* hexagonal HfTe₂ [P6₃mc], Ta_Hf defect, substituted fraction x = 1/8: vdW-DF-cx (remark: doubtful: it includes the strain energy of another functional's geometry) substitution energy 1.80 eV
* orthorhombic RuNi₃Al₄ [Cmmm], Au_Ru defect, substituted fraction x = 1/4: optPBE-vdW substitution energy 1.18 eV
* RuB2 [Pmmn], Be substituting for Ru, 1 in 8: GGA-PBEsol substitution energy 2.26 eV
* monoclinic Zr₆NbMoC₈ [C2/m], P_C defect (site 2 of 4), substituted fraction x = 1/24: r²SCAN+SOC (remark: doubtful: it includes the strain energy of another functional's geometry) substitution energy 0.22 eV
* tetragonal YSi₂, As_Si defect, substituted fraction x = 1/20: GGA-PBEsol substitution energy 0.15 eV
* monoclinic In₃Ga₃AlSb₇ [Cm], Cd_In defect (site 2 of 3), substituted fraction x = 1/9: HSE substitution energy 0.72 eV
* HfTa2AlC2 [P63/mmc], N substituting for C, 1 in 16: r²SCAN (remark: doubtful: two programs disagree under PBEsol) substitution energy -1.19 eV
* Ga7P3As4 [Imm2], Be substituting for Ga (site 4 of 7), 1 in 14: r²SCAN+rVV10 substitution energy 0.92 eV
* BaCuSn [P-6m2], Ag substituting for Cu, 1 in 8: r²SCAN substitution energy -0.25 eV
* trigonal MgCd₂STe₂ [P3m1], In_Cd defect (next to 3 S and 1 Te), substituted fraction x = 1/8: r²SCAN+D3(BJ) substitution energy 0.75 eV
* monoclinic Ge₅Si₇ [P2], Bi_Ge defect (site 1 of 3), substituted fraction x = 1/10: PET-OMat-S (machine-learned potential) substitution energy 1.39 eV
* monoclinic Ga₄N₃As [Cm], Mg_Ga defect (next to 3 N), substituted fraction x = 1/16: r²SCAN substitution energy -0.66 eV
* 4H-SiC, Nb_Si defect (site 1 of 2), substituted fraction x = 1/16: GGA-PBEsol substitution energy 3.38 eV
* orthorhombic Y₂CoIn₈ [Cmmm], Lu_Y defect, substituted fraction x = 1/6: HSE substitution energy 0.44 eV
* tetragonal Ba₄BiSe₂ [I4₁/amd], Zr_Ba defect, substituted fraction x = 1/16: WC (remark: doubtful: it includes the strain energy of another functional's geometry) substitution energy 3.18 eV
* monoclinic Rb₃FeO₃ [C2/m], N_O defect (5-fold site), substituted fraction x = 1/12: HSE substitution energy 4.51 eV